According to r²SCAN, orthorhombic Ra3SrSe4 (radium strontium selenide) in Cmmm (on the lattice of Ra3SrS4) (remark: without LO-TO splitting) has a top optical phonon of 161 cm⁻¹.
At the r²SCAN level, tetragonal ordered MgSe0.25Te0.75 in I-42m shows a lowest optical phonon at the zone centre (negative if imaginary) of 63.37 cm⁻¹, a mean electronic relative permittivity of 4.822, a long-wavelength refractive index (mean over directions) of 2.196 and a birefringence (extraordinary less ordinary index) of 0.004.
At the HSE06 level, CdBr3 in C2 shows a calculated smallest direct gap of 3.640 eV.
According to r²SCAN, CuAu-ordered GaAlAs2 in P-4m2 (remark: doubtful: two programs disagree under PBEsol) has a lattice thermal conductivity along the c axis at 300 K of 40.78 W/(m K). As measured, Al0.5Ga0.5As (alloy, F-43m) has a thermal conductivity of 11 W/(m K) (alloy).
According to PBEsol, 1:2 ordered perovskite barium calcium tantalate has a volume of 14.5 Å³ per atom.
According to r²SCAN, orthorhombic ordered Mg0.25Cd0.75S0.25Te0.75 in Amm2 has a hole mass (harmonic mean over directions) of 0.295 m_e.
At the HSE06 level, monoclinic HgMgSSe2Zn in Cc (remark: doubtful) shows a hole mass (harmonic mean over directions) of 0.386 m_e.
At the r2SCAN+D3(BJ) level, monoclinic TiNbSe4 (titanium niobium selenide) in P2/m (-2% biaxial strain in the (001) plane) shows a calculated band gap of 0.00 eV.